Computed values

crystal & symmetry & theory & result \\
\hline
monoclinic Mg4 Pt1 Sn1 & C2/c, no. 15 & r2SCAN & Pt 5d orbital occupancy per atom 9.4; E$_F$-referenced center of mass of the occupied Pt 5d partial DOS -3.63 eV; Sn 5s orbital occupancy per atom 1.8; E$_F$-referenced center of mass of the occupied Sn 5s partial DOS -7.49 eV; Sn 5p orbital occupancy per atom 4.2; E$_F$-referenced center of mass of the occupied Sn 5p partial DOS -2.54 eV \\
Zr3Fe4As4 & Pm & r2SCAN & Zr 4d orbital occupancy per atom 3.2; E$_F$-referenced center of mass of the occupied Zr 4d partial DOS -2.80 eV; Fe 3d orbital occupancy per atom 6.7; E$_F$-referenced center of mass of the occupied Fe 3d partial DOS -2.78 eV; As 4s orbital occupancy per atom 1.6; E$_F$-referenced center of mass of the occupied As 4s partial DOS -12.09 eV \\